Computed values

| compound | space group | functional | remark | result |
|---|---|---|---|---|
| AlNaH4 | Cmcm | GAM | doubtful | hole mass (harmonic mean over directions) 1.687 m_e |
| AuCuRb2C4 | Pmmm | MS1 | - | hole mass (harmonic mean over directions) 1.128 m_e; energy of mixing from RbCuC2 and RbAuC2 in the P42/mmc structure 0.174 meV/atom |
| GaAlLi2S3Se | P1 | PBEsol | - | hole mass (harmonic mean over directions) 0.637 m_e; shear modulus (Hill average) 20.29 GPa; Young's modulus (Hill average) 52.92 GPa; highest zone-centre vibration of the computed cell 429.5 cm⁻¹; energy of mixing from Li2Ga2S3Se and Li2Al2S3Se in the C2 structure 0.840 meV/atom; Poisson's ratio (Hill average) 0.304 |
| SnLi2MgSe4 | I-4 | r2SCAN | - | hole mass (harmonic mean over directions) 0.601 m_e; highest zone-centre vibration of the computed cell 340.3 cm⁻¹ |
| SnZnAu2S3Se | P1 | r2SCAN+SOC | doubtful | hole mass (harmonic mean over directions) 1.233 m_e |
| BiYNa2O4 | P2/m | LDA | - | hole mass (harmonic mean over directions) 0.913 m_e |
| MgGeS3 | R-3 | TASK | - | hole mass (harmonic mean over directions) 0.713 m_e |
| Cd2CaCs2S4 | C2/m | r2SCAN+SOC | - | hole mass (harmonic mean over directions) 0.918 m_e |
| Sc2Te3 | R-3 | r2SCAN+D3(BJ) | - | hole mass (harmonic mean over directions) 0.203 m_e |
| Zn5MgS5Se | P3m1 | PBEsol+D3 | - | hole mass (harmonic mean over directions) 0.438 m_e |
| Cs2SbO3F | I4mm | TASK | - | hole mass (harmonic mean over directions) 1.502 m_e |
| ZnAgCsTe2 | I-4m2 | BLYP | - | hole mass (harmonic mean over directions) 0.392 m_e |
| Au3NbSe2Te2 | Cmm2 | LDA | - | hole mass (harmonic mean over directions) 0.353 m_e |
| AuLaOSe | P4/nmm | vdW-DF-C09 | - | hole mass (harmonic mean over directions) 0.347 m_e |
| NbTaLa2Se8 | C2 | BEEF-vdW | doubtful: the gap is so narrow that the bands may be inverted | hole mass (harmonic mean over directions) 0.340 m_e |
| Na3SeO4F | P-43m | TASK | doubtful | hole mass (harmonic mean over directions) 6.369 m_e |